{"formula": "TiMnCrO6", "sg": "P312", "xc": "PBEsol+DMFT", "remark": "not the ground state", "calculated band gap [eV]": 0.00}
{"formula": "SnLa2BaO6", "sg": "R-3, #148", "xc": "SG4", "calculated band gap [eV]": 3.57}